We ran HSE on a neutral vacant Mg site (Va_Mg) in intermetallic MgRh4Al3 in P4/mmm (32-atom cell) and found that its average DOS within approximately ±0.4 eV of the Fermi level is 0.216 states/eV per atom.
We ran r²SCAN on intermetallic VW2 (001) in I4/mmm (9.2 Å film) and found that its mean nearest-neighbour (NN) spacing is 2.604 Å, its slab thickness d between the centres of the outermost atoms is 7.317 Å and its shortest interatomic distance is 2.562 Å.